Calculations on Nb3VC2N2(11-20) (space group P-6m2) (film thickness 5.4 Å) with PBE yield an average DOS within approximately ±0.2 eV of the Fermi level of 0.449 states/eV per atom.